Computed values

Compound & Space group & Theory & Quadrupole coupling size (Sr) [MHz] & Highest NQR line (Sr) [MHz] & Field gradient Vzz (Te) [×10²¹ V/m²] & Field gradient's asymmetry (Te) & Field gradient Vzz (O) [×10²¹ V/m²] & Field gradient's asymmetry (O) \\
\hline
Cs2Sr(TeO3)2 & R-3m & r2SCAN & 25.8 & 4.30 & -37.5 & 0.00 & 10.4 & 0.16 \\